Calculated properties

According to GGA-PBEsol, the band of the O-H stretch of OH bonded to Hf and Si (one mode per cell) at the reacting site before the step Hf-O-H* + AlMe3 → Hf-O-AlMe2* + CH4 (earlier: HfCl4 binds at O-H and loses Cl as HCl, then H2O replaces the grafted group's Cl with OH, releasing HCl (three times)) on α-cristobalite SiO2(101) with 4.9 single silanols per nm² (1.6 nm² cell) has a mean length of the stretching bonds of 0.982 Å.

At the rev-vdW-DF2 level, the band of the symmetric C-H stretch of CH3 bonded to Pt (3 modes per cell) at the reacting site after the step Pt(MeCp)Me3 → C9H15Pt* + H* (Pt(MeCp)Me3 dissociates at a C-H bond of the ring's methyl) on pristine Ir(111) (1.0 nm² supercell) (remark: the product may have lower forms) shows a mean length of the stretching bonds of 1.100 Å.

At the rev-vdW-DF2 level, the band of the N-H stretch of weakly hydrogen-bonded NH bonded to Ru and Si (one mode per cell) at the reacting site after the step N-H* + Ru(EtCp)(dmpd) → N-Ru(EtCp)* + Hdmpd (dmpd = 2,4-dimethylpentadienyl) on NH₂/NH-terminated β-Si₃N₄(0001) (6.0 NH₂ nm⁻², 6.0 NH nm⁻²) (1.5 nm² supercell) (remark: the product may have lower forms) shows a mean length of the stretching bonds of 1.022 Å.

According to rev-vdW-DF2, the band of the antisymmetric C-H stretch of CH3 bonded to N (the highest in wavenumber of 3 such; 2 modes per cell) at the reacting site after the step SiMe2(NMe2)2 → SiMe2(NMe2)* + NMe2* on bare monoclinic HfO2(-111) (1.3 nm² cell) (remark: the product may have lower forms) has a mean length of the stretching bonds of 1.098 Å.

According to r2SCAN+rVV10, the band of the antisymmetric C-H stretch of CH3 bonded to Al and Mo (one mode per cell) at the reacting site after the step AlMe3 → AlMe2* + Me* on pristine Mo(110) (1.1 nm² supercell) (remark: the product may have lower forms) has a mean length of the stretching bonds of 1.095 Å and a Cartesian force constant between the bond's two atoms (along the bond) of 30.0 eV/Å².

According to rev-vdW-DF2, the band of the Se-H stretch of weakly hydrogen-bonded SeH bonded to Si (one mode per cell) at the reacting site after the step H2Se(g) → SeH* + H* (at the two atoms of one dimer (bare Si and bare Si)) on otherwise Cl-terminated Si(001)-2×1 (2.4 nm² supercell) (remark: the product may have lower forms) has a mean length of the stretching bonds of 1.491 Å.

At the rev-vdW-DF2 level, the band of the antisymmetric Ru-C stretch of CH bonded to two C and Ru (mixed with the skeletal bend at CH bonded to two C and Ru; 2 modes per cell) at the reacting site after the step RuCp2 → Ru(C5H5)* + C5H5* on pristine Al(111) (1.1 nm² supercell) (remark: the product may have lower forms) shows a mean length of the stretching bonds of 2.262 Å.

According to rev-vdW-DF2, the band of the C-O stretch of CO bonded to Ru (the lower in wavenumber of 2 such; one mode per cell) at the reacting site after the step Ru(dmbd)(CO)3 → Ru(dmbd)(CO)2* + CO (dmbd = 2,3-dimethylbutadiene) on hydroxylated α-Al2O3(0001), with 15.3 bridging OH per nm² (1.4 nm² cell) (remark: the product may have lower forms) has a mean length of the stretching bonds of 1.167 Å.